Calculated properties

amorphous oxide of indium, tin and zinc, metal atomic ratio 4:1:1 by r²SCAN (remark: a learned potential made the glass; not checked against measurements) => fraction of Sn atoms with coordination number 4 3 %, fraction of Sn atoms with coordination number 5 13 %, fraction of Sn atoms with coordination number 6 83 %